r²SCAN gives Mg3Ru2RhSn3 (space group P-62m, no. 189) an abs(C_Q) for Ru of 58.9 MHz, a highest Ru NQR frequency of 17.7 MHz, a principal component of the electric field gradient at the rhodium site of 7.35 ×10²¹ V/m², a η_Q(Rh) of 0.00, a principal component of the electric field gradient at the tin site of 11.2 ×10²¹ V/m² and a η_Q(Sn) of 0.15.
r²SCAN predicts that NbPdCu2 (space group Pmmn) has an abs(C_Q) for Pd of 67.5 MHz, a highest Pd NQR frequency of 19.7 MHz, a principal component of the electric field gradient at the copper site of 1.95 ×10²¹ V/m², a η_Q(Cu) of 0.30, an abs(C_Q) for Cu of 10.4 MHz and a highest Cu NQR frequency of 5.25 MHz.
r²SCAN gives Sc3GeN (space group Cmcm, no. 63) an abs(C_Q) for N of 0.320 MHz and a highest N NQR frequency of 0.306 MHz.
r²SCAN gives Sc2CoAl4Si2 (space group I4/mmm, no. 139) an abs(C_Q) for Co of 30.9 MHz, a highest Co NQR frequency of 6.62 MHz, a principal component of the electric field gradient at the aluminum site of 3.61 ×10²¹ V/m², a η_Q(Al) of 0.92, an abs(C_Q) for Al of 12.8 MHz and a highest Al NQR frequency of 3.43 MHz.